Calculated properties

When the band of the Si-H stretch of SiH bonded to three Si (one mode per cell) at the reacting site before the step Si-H* + Si(nPr)(OMe)3 → Si-Si(nPr)(OMe)2* + MeOH on Si(100)-(2×1), with one H on each dimer atom (1.2 nm² cell) is calculated with rev-vdW-DF2, the harmonic wavenumber is 2081 cm-1. When the band of the torsion of OH bonded to Hf (one mode per cell) at the reacting site before the step Hf-O-H* + SiH3(NiPr2) → Hf-O-SiH3* + HNiPr2 (earlier: HfCl4 binds at O-H and loses Cl as HCl, then H2O replaces the grafted group's Cl with OH, releasing HCl (three times)) on α-cristobalite SiO₂(101) with a single-silanol density of 4.9 nm⁻² (computational cell 1.6 nm² in area) is calculated with r2SCAN+rVV10 (remark: such values missed their lab check in r2SCAN+rVV10; less sure, as it couples to atoms that were held), the harmonic wavenumber is 429 cm-1 and the harmonic wavenumber with D in place of H is 328 cm-1. When C on O's site next to C on O's site in monoclinic HfO2 (P21/c) (charge +2, at a 3-fold site of O, C1 symmetry, local vibrational mode: the only one, mainly a stretch of C-C) is calculated with HSE06 at r2SCAN's lattice (remark: its lab check passed, but had no case like this), the harmonic wavenumber is 1965 cm-1. When the band of the rock of NH2 bonded to Si (3 modes per cell) at the reacting site after the step N-H* + Hf(MeCp)2Me(OMe) → N-Hf(MeCp)2(OMe)* + CH4 on β-Si3N4(0001) with 6.0 NH2 and 6.0 NH per nm² (1.5 nm² cell) is calculated with r2SCAN+rVV10 (remark: such values missed their lab check in r2SCAN+rVV10; the product may have lower forms), the harmonic wavenumber (intensity-weighted mean) is 898 cm-1 and the harmonic wavenumber with D in place of H is 682 cm-1.